First-principles data

Compound, Space group, Case, Theory, Result
W3Si5C8, Pm, "neutral C vacancy (site 8 of 8), 64-atom cell", DFT (PBEsol), average DOS within approximately ±0.4 eV of the Fermi level 0.372 states/eV per atom
Ga₄In₂PSb₅, "P3m1, #156", "As substituting for Sb (As_Sb) (site 1 of 5), 1 in 20", DFT (PBEsol), calculated E_LUMO − E_HOMO 0.000 eV